At the SevenNet-0 (machine-learned potential) level, tetragonal ZnCdGe2P4 (I-4, no. 82) shows a highest zone-centre vibration of the computed cell of 324.9 cm⁻¹ and an energy of mixing from CdGeP2 and ZnGeP2 in the I-42d structure of 7.609 meV/atom. According to WC, C (Fd-3m) has a highest zone-centre vibration of the computed cell of 1305 cm⁻¹. At the PET-OMAD-S+D3(BJ) (machine-learned potential) level, cubic Cs12BiSb3 (Pm-3m, no. 221) shows a highest zone-centre vibration of the computed cell of 82.40 cm⁻¹. At the PET-OMAD-S (machine-learned potential) level, a 2D sheet of AlGaSeS shows a highest zone-centre vibration of the computed cell of 426.4 cm⁻¹ and an energy of mixing from Ga2SeS and Al2SeS as such sheets of -32.09 meV/atom. At the DFT (PBEsol) level, PbTiO3 (R3m) shows a highest zone-centre vibration of the computed cell of 795.2 cm⁻¹. According to PET-MAD-S 1.6+D3(BJ) (machine-learned potential), orthorhombic KAgAlF5 (Pmmm, no. 47) has a highest zone-centre vibration of the computed cell of 653.8 cm⁻¹. According to DFT-LDA, CuAu-type In0.5Ga0.5P has a highest zone-centre vibration of the computed cell of 348.5 cm⁻¹, an energy of mixing from InP and GaP in the F-43m structure of 19.25 meV/atom, a shear modulus (Hill average) of 42.67 GPa, a Young's modulus (Hill average) of 108.5 GPa, a Poisson's ratio (Hill average) of 0.272 and a longitudinal speed of sound in a polycrystal of 5.435 km/s. According to DFT-LDA, Si3Ge (P-4m2) has a highest zone-centre vibration of the computed cell of 490.5 cm⁻¹ and an energy of mixing from Ge and Si in the Fd-3m structure of 11.91 meV/atom. According to DFT (PBEsol), K2PdBr3Cl (Amm2) has a highest zone-centre vibration of the computed cell of 308.3 cm⁻¹ and an energy of mixing from K2PdCl4 and K2PdBr4 in the P4/mmm structure of 0.984 meV/atom. At the DFT (PBEsol) level, cubic ordered PbSe0.25S0.75 (Pm-3m, no. 221) shows a highest zone-centre vibration of the computed cell of 108.5 cm⁻¹ and an energy of mixing from PbS and PbSe in the Fm-3m structure of 10.09 meV/atom. At the DFT (PBEsol) level, spinel Y2CdSe4 (Fd-3m, no. 227) shows a highest zone-centre vibration of the computed cell of 234.9 cm⁻¹. At the SevenNet-0 (machine-learned potential) level, YScIn4Al2N8 (Fmm2) shows a highest zone-centre vibration of the computed cell of 626.5 cm⁻¹.